Computed values

With r2SCAN+U with independent particles and r2SCAN+U's gap, we obtain for SrCu₂O₃ (No. 65) an independent-particle electronic dielectric constant of 6.00, an α(589 nm) of 29.03 per μm and a maximum theoretical power conversion efficiency (PCE) of a solar absorber layer 30 nm thick of 13.6 %.
With r2SCAN with independent particles and HSE06's gap, we obtain for CsMnH₃ (No. 166) an independent-particle electronic dielectric constant of 4.12, a maximum theoretical power conversion efficiency (PCE) of a solar absorber layer 30 nm thick of 3.9 % and an α(589 nm) of 0.02 per μm.
Calculations on K₂Cu₃Ge₅O₁₄ (No. 2) with r2SCAN+U with independent particles and r2SCAN+U's gap yield an independent-particle electronic dielectric constant of 3.42, an α(589 nm) of 0.00 per μm and a maximum theoretical power conversion efficiency (PCE) of a solar absorber layer 30 nm thick of 1.96 %.
With r2SCAN+U with independent particles and r2SCAN+U's gap, we obtain for Cu₃Co₃Te₂O₁₂ (No. 199) an independent-particle electronic dielectric constant of 4.85, an α(589 nm) of 5.24 per μm and a maximum theoretical power conversion efficiency (PCE) of a solar absorber layer 30 nm thick of 7.1 %.